Simulation summary

[PBEsol] hexagonal Laves phase HfFe2, pressure: 15 GPa: net moment = 0.78 μB per atom [expt.: HfFe2 (MgCu2 type, Fd-3m) at ambient pressure: saturation moment per atom = 0.973 μB]